Crystal; Symmetry; Case; Method; Remark; Result
clean β-Ga2O3(010) surface; -; ligand transfer O* + CCl4 → O-CCl3* + Cl*, which hands Cl to a top Ga atom (originally bonded to 3 O), 1.37 nm² surface cell; rev-vdW-DF2//r²SCAN+rVV10; "not checked against measurements; includes a rearrangement of the surface; its electronic state is in doubt; the path was followed in a higher electronic state; the surface is metastable, as it has a lower form"; energy barrier for the back reaction 2.39 eV
the reaction Rh(cod)Cp(g) + 5/18 (CH3)3CNH2(g) → Rh(s) + cod(g) + 35/18 CH3CCH(g) + 5/18 HCN(g); -; cod: 1,5-cyclooctadiene; rev-vdW-DF2; this method missed its lab check, putting depositions too far uphill; "electronic energy of reaction 3.83 eV; ΔG at 200 °C with each gas at 1 bar 1.80 eV; ΔG at 300 °C with each gas at 1 bar 1.41 eV; ΔG at 400 °C with each gas at 1 bar 1.03 eV"
otherwise clean Si(111)-2×2 with adatoms; -; band of the Ge-H stretch of GeH bonded to three Si (one mode per cell) at the reacting site before the step H* + H* → H2(g) (at an adatom and the nearest rest atom (Si-H and Ge-H)), cell area 1.5 nm²; rev-vdW-DF2; -; ω_harm 1978 cm⁻¹
2-atom Al cluster on the β-Si3N4(10-10) surface terminated by 4.5 NH2 and 4.5 NH per nm²; -; lowest-energy structure found, unreacted with the surface; rev-vdW-DF2; "the same calculation in r2SCAN+rVV10 missed its lab check; may include a change of the surface itself"; "−E_form per atom of the adsorbed cluster, relative to isolated adatoms (positive = stable) 0.43 eV; energy required to detach a single atom from the cluster onto the bare surface as an isolated adatom 0.85 eV"
ordered AlSb0.125As0.875; F-43m, #216; P incorporated on the As sublattice, ordered alloy, 24g site, 4 Al neighbours at a mean 2.47 Å; r2SCAN; -; net atomic charge of P from Bader analysis, defect charge state 0 -2.20 e
reaction Ir(C2H4)2(acac)* → Ir(C2H4)2* + acac* on Ir(111) precovered with 7.4 Si per nm²; -; 1.61 nm² cell, acac: acetylacetonate; rev-vdW-DF2; this method missed its lab check on clean surfaces' barriers; "barrier height from the adsorbed reactant to the transition state 0.29 eV; ETS relative to the gas-phase reactant -2.85 eV"
α-Al2O3; R-3c, #167; La incorporated on the Al sublattice complexed with Si incorporated on the Al sublattice, charge 0, spin 1/2, about C1 symmetry, nucleus: Si with 3 O at 1.69 to 1.72 Å, part of the defect and with the most spin; PBEsol on HSE06 geometries; "this charge is never the stable one; the isotropic part lacks core polarization"; "²⁹Si isotropic hyperfine coupling constant -1973 MHz; b(²⁹Si) (A∥ = a + 2b) -42.3 MHz"
wurtzite-structure AlN containing 8.33 at.% indium and 8.33 at.% gadolinium relative to total cations; -; zero pressure, one Al40In4Gd4N48 SQS, single-domain state; PBEsol; the same calculation in r2SCAN+rVV10 missed its lab check; "piezoelectric strain constant d33 7.3 pm/V; piezoelectric strain constant d31 -3.2 pm/V; piezoelectric strain constant d15 -4.4 pm/V; thin-film piezoelectric coefficient d33,f along c, substrate-clamped 5.04 pm/V"
amorphous SiO2 with 4.1 OH per nm²; -; "band of the Si-O stretch of OH bonded to Si (the lower in wavenumber of 2 such; one mode per cell) at the reacting site before the step O-H* + O-Ru(EtCp)* → (O)2Ru* + EtCpH (earlier: Ru(EtCp)(dmpd) binds at O-H and loses dmpd as Hdmpd; dmpd = 2,4-dimethylpentadienyl), 1.5 nm² cell"; r²SCAN+rVV10; "such values missed their lab check in r2SCAN+rVV10; one small patch, and a learned potential made the glass"; "ω_harm 908 cm⁻¹; harmonic band position after H → D exchange 903 cm⁻¹"
the reaction HfNI2* → HfI2* + N* on Hf/N-terminated HfN(100); -; -; optB88-vdW//rev-vdW-DF2; the same calculation in rev-vdW-DF2 missed its lab check; barrier height from the adsorbed reactant to the transition state 3.09 eV
HfSiO4 with an amorphous structure; -; reaction Si-O + CH3OH → Si-OCH3 + H-O of one molecule with one Si-O bond, one site chosen for a low-lying TS, bond length 1.62 Å, attacked Si neighbors: 4 O, leaving O neighbors: 1 Si + 2 Hf, angles to the bond: 93°, 171°; r²SCAN+rVV10; "a learned potential made the glass; the attacked bond doesn't fully break"; calculated band gap Eg of the simulation cell (Γ point, product) 4.78 eV
C; Fd-3m; Hf on C's site, in its lowest form at each charge; HSE06; -; "change in defect formation energy at -1.5% volumetric strain under hydrostatic deformation, charge state +1, Fermi level at the VBM 691 meV; change in defect formation energy at +1.5% volumetric strain under hydrostatic deformation, charge state +1, Fermi level at the VBM -675 meV; change in defect formation energy at -2% biaxial strain in the (001) plane, most favorable orientation, charge state +1, Fermi level at the VBM 1686 meV; change in defect formation energy at +2% biaxial strain in the (001) plane, most favorable orientation, charge state +1, Fermi level at the VBM -1421 meV; E_form(ε = -1%) − E_form(ε = 0), uniaxial σ ∥ [110], q = +1, EF = EV, lowest-energy orientation 299 meV; E_form(ε = +1%) − E_form(ε = 0), uniaxial σ ∥ [110], q = +1, EF = EV, lowest-energy orientation -508 meV"
reaction Si2H6* → SiH3SiH2* + H* on Si-terminated PtSi(011) (axes b < a < c) precovered with 3.8 CH3 per nm²; -; surface cell area 1.58 nm²; RPBE//rev-vdW-DF2; -; "reverse activation barrier from the separately adsorbed products 1.56 eV; transition-state destabilization relative to the clean surface, both energies referenced to the gas (positive = less stable) 0.13 eV"
TaN; P-62m, #189; C interstitial, another low site, C takes a site of N and pushes that atom out, C next to 5 Ta, host N displaced off the lattice sites, 0.02 Å from the nearest ideal N site, displaced host atom 3.9 Å away; PBEsol on rescaled r²SCAN geometries; "not checked against measurements; the lowest interstitial has a host atom off its site, which may take a high barrier to reach"; E − E_min, E_min being r2SCAN's most stable C site (5 Ta neighbours, host N off its ideal sites), without zero-point correction 0.05 eV
M-phase (P21/c) HfO2 (-111) film with 6 layers of metal ions and vacuum on both sides; -; with 2 adsorbed H2O per face in a 44 Å² surface unit cell; r²SCAN+rVV10; not checked against measurements; formation energy relative to monoclinic P21/c bulk and gas-phase H2O at 0 K 79.8 meV per cation
gaseous TiCl(NH3); -; name: amminechlorotitanium; binary-encounter-Bethe (BEB) theory on G0W0 levels//ωB97X-D3(BJ); "not checked against measurements; a ground state's spin is unsure"; "total ionization cross section at an incident electron energy of 8 eV 0.766 Å²; total ionization cross section at an incident electron energy of 10 eV 1.48 Å²; total ionization cross section at an incident electron energy of 12 eV 2.87 Å²; total ionization cross section at an incident electron energy of 15 eV 4.83 Å²; total ionization cross section at an incident electron energy of 20 eV 7.36 Å²; total ionization cross section at an incident electron energy of 30 eV 10.6 Å²"